With hybrid DFT (HSE06), we obtain for wolframite-type gallium tantalate(010) (5.6 Å film) (remark: doubtful: the cells may differ in a second way, such as a distortion that only some of them made, so their differences needn't come from the stated change) an E_vac − E_VBM of 8.50 eV.

Calculations on a K atom occupying an Ag lattice site in rhombohedral AgBS₂ (space group R3c, No. 161) (1 in 6) with DFT (PBEsol) yield a median energy of optical transitions of 5.540 eV.

With PET-OMat-S (machine-learned potential), we obtain for Hf2TiNi2 (space group Immm) a volume of 16.6 A^3/atom.

Calculations on hexagonal Ba₃RuN₃(0001) (space group P6₃/m, No. 176) (10.9 Å film) with hybrid DFT (HSE06) yield an E_vac − E_VBM of 2.27 eV.